DFT results

ZnIn5S8 (F-43m) was studied in r2SCAN meta-GGA, where its modulus of rigidity equals 19.5 GPa, its Young modulus equals 53.5 GPa, its negative ratio of transverse to axial strain equals 0.37, its crystallographic density D_x equals 4.68 g cm⁻³, its bulk modulus equals 69.4 GPa and its universal elastic anisotropy index equals 0.96.
Ca2Au4Ga3Bi (P-4m2) was studied in r2SCAN meta-GGA, where its crystallographic density D_x equals 9.69 g cm⁻³.
Within r2SCAN meta-GGA, LiMgPdSn-type TiFeCoSn is found to have a formation energy of -0.24 eV/atom.
Mg2AgGa3 (Pmm2) was studied in r2SCAN meta-GGA, where its CIELAB lightness L* equals 92, its color coordinate a* equals 0.00, its CIELAB yellow-blue coordinate b* equals 1 and its C*_ab equals 1.
distrontium germanide (Sr2Ge) (P6_3/mmc) was studied in r2SCAN meta-GGA, where its volume-normalised absorption cross-section of a small spherical particle in water over 400–700 nm equals 17 μm²/μm³ and its volume-normalised absorption cross-section of a small spherical particle in water over 700–1350 nm equals 3.0 μm²/μm³.
Li3Tb2YS6 (C2/m) was studied in HSE06 hybrid DFT (remark: 4f levels left out), where its calculated E_gap equals 2.83 eV.
Bi2Te7Cl8 (P-1) was studied in r2SCAN meta-GGA, where its bandgap (r2SCAN, SOC not included) equals 0.72 eV.
Ti2Pt9Cu (P4/mmm) was studied in r2SCAN meta-GGA, where its orbital-resolved DOS at E_F for Ti 3d (eV⁻¹ per Ti atom) equals 0.50, its orbital-resolved DOS at E_F for Pt 5d (eV⁻¹ per Pt atom) equals 0.81 and its orbital-resolved DOS at E_F for Cu 3d (eV⁻¹ per Cu atom) equals 0.54.
Within r2SCAN meta-GGA, La3Pd4Al4 (I-43m) is found to have an average Bader volume of La of 24.2 Å³, an average Bader volume of Pd of 31.8 Å³ and an average Bader volume of Al of 9.9 Å³.
Within r2SCAN meta-GGA, Zr6IrZn (R-3) is found to have an interband contribution to ε_2 at 3 eV of 13 and an interband contribution to ε_2 at 5 eV of 9.5.
Within r2SCAN meta-GGA, Rb2LiPO4 (Cmc21) is found to have a K/μ of 2.58, a longitudinal speed of sound of 4.06 km/s, a transverse elastic wave velocity v_t of 2.05 km/s, a mean sound speed of 2.30 km/s, a characteristic Debye temperature Θ of 275 K and a minimum lattice thermal conductivity of 0.73 W/m-K.
Within r²SCAN+rVV10, CsCmTe2 (R-3m) is found to have a net magnetic moment of 0.00 μB per formula unit.